A (010) slab of LiCoF4 in P21/c, No. 14 (outermost layer F, subsurface F and LiCo, from the bulk band edges) was studied in r²SCAN+U, where its CBM depth below vacuum equals 7.08 eV.

The (010) surface of K2PbO2 in P-1 (ending in Pb over K, from the bulk band edges) was studied in r2SCAN, where its CBM depth below vacuum equals 1.42 eV.

Within r2SCAN, a (110) slab of LiCaMgSiN3 in C2/m, No. 12 (outermost layer N, subsurface LiCa, from the bulk band edges) is found to have a CBM depth below vacuum of 0.28 eV.

A (101) slab of ordered CuIn0.5Al0.5Te2 in I-4, No. 82 (outermost layer Te, subsurface In, from the bulk band edges) was studied in HSE06, where its CBM depth below vacuum equals 3.72 eV.

Within r²SCAN+rVV10, a (010) slab of Ca2ScGaTe5 in Cmc21, No. 36 (outermost layer ScTe, subsurface Te, from the bulk band edges) is found to have a CBM depth below vacuum of 4.31 eV.

The (21-30) surface of MgZn7O8 in P3m1 (ending in Zn2O2 over Zn2O2 and Zn2O2, from the bulk band edges) was studied in HSE06, where its CBM depth below vacuum equals 4.28 eV.

A (110) slab of olivine FePO4 (outermost layer a half layer of O, subsurface Fe, a half layer of O and P, from the bulk band edges) was studied in HSE06, where its CBM depth below vacuum equals 5.51 eV.

Within r²SCAN+U, a (01-12) slab of calcite-type FeBO3 (outermost layer a half layer of BO, subsurface O, from the bulk band edges) is found to have a CBM depth below vacuum of 5.63 eV.

The (10-2) surface of Hg2SnS2Br2 in P21/c (ending in S over Hg, S and Sn, from the bulk band edges) was studied in HSE06, where its CBM depth below vacuum equals 3.13 eV.

Within r2SCAN, a (010) slab of SrZnTi2O6 in C2/c, No. 15 (outermost layer Zn, subsurface 2 O and Sr, from the bulk band edges) is found to have a CBM depth below vacuum of 2.28 eV.

Within r2SCAN, a (011) slab of Ba2TiO4 in P21/c, No. 14 (outermost layer O, subsurface O and Ba, from the bulk band edges) is found to have a CBM depth below vacuum of 0.28 eV.

Within r2SCAN, a (110) slab of Cu2ZnSiTe2S2 in C2, No. 5 (outermost layer a half layer of Zn, subsurface Te, from the bulk band edges) is found to have a CBM depth below vacuum of 3.39 eV.